DFT results

We ran PBEsol on Fe$_{3}$Ni$_{3}$AlSb in Amm2, no. 38 (biaxially strained by +1.5% in the (001) plane) and found that its longest Al–neighbour distance in the first coordination sphere is 2.636 Å and its relative change in the (001) interplanar spacing is -1.202 %.
We ran r2SCAN on In3AlP4 in Cm (-1.6% uniaxial strain along [001]) and found that its longest Al–neighbour distance in the first coordination sphere is 2.422 Å and its average strain perpendicular to the loading direction is 0.434 %.
We ran PBEsol on CoCuAl$_{5}$ in Cm, no. 8 (biaxially strained by +1% in the (010) plane) and found that its longest Al–neighbour distance in the first coordination sphere is 3.105 Å and its relative change in the (010) interplanar spacing is -0.998 %.
When Al$_{2}$ZrO$_{5}$ in Cmcm, no. 63 (biaxially strained by +2% in the (001) plane) is calculated with r2SCAN, the longest Al–neighbour distance in the first coordination sphere is 2.181 Å and the relative change in the (001) interplanar spacing is -2.088 %.